{"formula": "hexagonal close-packed rhodium", "case": "(11-20) slab, d_slab = 9.5 Å", "xc": "LDA", "density of states within about 0.2 eV of the Fermi level [states/eV per atom]": 1.910}
{"formula": "tetragonal Li2BaGa2", "sg": "I4/mmm, #139", "case": "(100) slab, d_slab = 4.9 Å", "xc": "PBEsol", "density of states within about 0.2 eV of the Fermi level [states/eV per atom]": 0.589}
{"formula": "tetragonal FeNi2", "sg": "I4/mmm, #139", "case": "(100) slab, d_slab = 3.8 Å", "xc": "PBE", "remark": "doubtful", "density of states within about 0.2 eV of the Fermi level [states/eV per atom]": 1.165}
{"formula": "α-Sn", "sg": "Fd-3m", "case": "(111) surface, 7.6 Å film, hydrogen-capped", "xc": "optB88-vdW", "density of states within about 0.2 eV of the Fermi level [states/eV per atom]": 0.043, "surface energy relative to the bulk and H2 molecules [J/m²]": 0.434}
{"formula": "B1 hafnium nitride", "case": "(001) slab, d_slab = 13.5 Å", "xc": "r2SCAN", "density of states within about 0.2 eV of the Fermi level [states/eV per atom]": 0.257}
{"formula": "molybdenum mononitride (MoN)", "case": "(11-20) thin film, thickness ≈ 9 Å, W substituted for the outermost Mo", "xc": "PBEsol", "density of states within about 0.2 eV of the Fermi level [states/eV per atom]": 0.650}
{"formula": "trigonal CoAl2", "sg": "P-3m1, #164", "case": "(11-20) slab, d_slab = 5.5 Å", "xc": "BLYP", "density of states within about 0.2 eV of the Fermi level [states/eV per atom]": 0.931, "spin polarisation near the Fermi level [%]": -29.69, "largest spin moment on one atom [μB]": 1.095}
{"formula": "cubic AgCdSb", "sg": "F-43m, #216", "case": "(110) slab, d_slab = 4.6 Å", "xc": "PBEsol", "density of states within about 0.2 eV of the Fermi level [states/eV per atom]": 0.203}
{"formula": "tetragonal Th3Ge2", "sg": "P4/mbm, #127", "case": "(101) slab, d_slab = 5.5 Å", "xc": "r2SCAN", "density of states within about 0.2 eV of the Fermi level [states/eV per atom]": 1.118}
{"formula": "tetragonal Fe2CoNi", "sg": "P4/mmm, #123", "case": "(110) slab, d_slab = 6.1 Å", "xc": "LDA", "density of states within about 0.2 eV of the Fermi level [states/eV per atom]": 1.040, "spin polarisation near the Fermi level [%]": -66.82, "largest spin moment on one atom [μB]": 2.702}
{"formula": "ruthenium (Ru)", "case": "(001) thin film, thickness ≈ 10 Å, Mo substituted for the outermost Ru", "xc": "PBEsol", "density of states within about 0.2 eV of the Fermi level [states/eV per atom]": 1.210}
{"formula": "C54 TiSi2", "sg": "Fddd", "case": "(001) surface, 10.7 Å film", "xc": "WC", "density of states within about 0.2 eV of the Fermi level [states/eV per atom]": 0.581}
{"formula": "tetragonal Co2Ag", "sg": "I4/mmm, #139", "case": "(110) slab, d_slab = 9.4 Å", "xc": "PBEsol", "density of states within about 0.2 eV of the Fermi level [states/eV per atom]": 0.881, "spin polarisation near the Fermi level [%]": -65.84, "largest spin moment on one atom [μB]": 1.782}
{"formula": "tetragonal tin monophosphide", "case": "(110) slab, d_slab = 8.1 Å", "xc": "PBEsol+D3", "remark": "doubtful", "density of states within about 0.2 eV of the Fermi level [states/eV per atom]": 0.557}
{"formula": "CoCu", "sg": "R-3m", "case": "(11-20) surface, 4.9 Å film", "xc": "AM05", "density of states within about 0.2 eV of the Fermi level [states/eV per atom]": 1.030, "spin polarisation near the Fermi level [%]": -62.93, "largest spin moment on one atom [μB]": 1.836}
{"formula": "nickel monoaluminide (NiAl)", "case": "(110) thin film, thickness ≈ 12 Å, Sn substituted for the outermost Al", "xc": "vdW-DF", "density of states within about 0.2 eV of the Fermi level [states/eV per atom]": 0.488}
{"formula": "iron monoboride (FeB)", "case": "(001) thin film, thickness ≈ 8 Å, Ni substituted for the outermost Fe", "xc": "PBE", "density of states within about 0.2 eV of the Fermi level [states/eV per atom]": 0.576, "spin polarisation near the Fermi level [%]": -28.02, "largest spin moment on one atom [μB]": 1.914}
{"formula": "CSi2", "sg": "C2/m", "case": "(010) surface, 4.8 Å film", "xc": "PBE", "density of states within about 0.2 eV of the Fermi level [states/eV per atom]": 0.377}
{"formula": "T′-La2CuO4", "sg": "I4/mmm", "case": "(100) surface, 10.0 Å film", "xc": "PBE", "density of states within about 0.2 eV of the Fermi level [states/eV per atom]": 0.195}
{"formula": "Fe", "sg": "Fm-3m", "xc": "PBE", "remark": "doubtful", "density of states within about 0.2 eV of the Fermi level [states/eV per atom]": 1.605, "mean Fermi velocity [10⁵ m/s]": 3.765}
{"formula": "monoclinic NbW2S6", "sg": "Cm, #8", "case": "freestanding sheet, 1 monolayer", "xc": "PBE+D3(BJ)", "density of states within about 0.2 eV of the Fermi level [states/eV per atom]": 0.395}
{"formula": "hexagonal La2Ni2I", "sg": "P-6m2, #187", "case": "(11-20) slab, d_slab = 4.1 Å", "xc": "PBEsol", "remark": "doubtful", "density of states within about 0.2 eV of the Fermi level [states/eV per atom]": 0.529}
{"formula": "ThCoSi3", "sg": "I4mm", "xc": "r2SCAN", "density of states within about 0.2 eV of the Fermi level [states/eV per atom]": 0.311}
{"formula": "tetragonal cupric oxide (CuO)", "sg": "P42/mmc, #131", "case": "(101) slab, d_slab = 5.1 Å", "xc": "PBEsol+D3(BJ)", "density of states within about 0.2 eV of the Fermi level [states/eV per atom]": 0.720}